DFT results

## ordered Ta4Al0.5Ga0.5Ge (No. 89)
PET-OMAD-S (machine-learned potential) results
remark: without LO-TO splitting
highest zone-center phonon: 409 cm⁻¹

## Cu2SnTe3 (Imm2), at 1.5 GPa
PET-OMat-S (machine-learned potential) results
remark: without LO-TO splitting
highest zone-center phonon: 181 cm⁻¹

## BaZnGeSi2 (No. 119)
PET-MAD-S 1.6 (machine-learned potential) results
remark: without LO-TO splitting
highest zone-center phonon: 324 cm⁻¹

## Zr2TiAu (No. 123)
HSE06 results
remark: without LO-TO splitting
highest zone-center phonon: 242 cm⁻¹

## Cu2Ga3 (No. 164)
r²SCAN results
remark: without LO-TO splitting
highest zone-center phonon: 232 cm⁻¹

## NaCa2AlS4 (No. 121)
PBEsol results
remark: without LO-TO splitting
highest zone-center phonon: 427 cm⁻¹

## La4N2S3 (No. 15)
HSE06 results
remark: without LO-TO splitting
highest zone-center phonon: 550 cm⁻¹

## In3BN3P (No. 156), under biaxial strain of -2% in the (11-20) plane
MACE-MPA-0 (machine-learned potential) results
remark: without LO-TO splitting
highest zone-center phonon: 754 cm⁻¹

## Zr3FeZn2 (No. 123)
r²SCAN results
remark: without LO-TO splitting
highest zone-center phonon: 212 cm⁻¹

## TlTeH (No. 2), under biaxial strain of -0.8% in the (100) plane
r²SCAN+rVV10 results
remark: without LO-TO splitting
highest zone-center phonon: 4335 cm⁻¹

## alpha-KrF2 (No. 139), 8 GPa
SevenNet-0+D3(BJ) (machine-learned potential) results
remark: without LO-TO splitting
highest zone-center phonon: 487 cm⁻¹

## Ti6HfNb2In3 (No. 65)
r²SCAN results
remark: without LO-TO splitting
highest zone-center phonon: 246 cm⁻¹